## Si_Ru in an amorphous Al2O3 stack between Ru(0001) electrodes, in the electrode's outer plane at interface 1, at a site bonded to 1 O + 9 Ru, 10.5×10¹³ per cm²
r2SCAN results
remark: one site in one model
nearest-neighbor distance of the Si atom, to O: 1.670 Å
atoms-in-molecules (AIM) net charge on the silicon atom: 1.06 e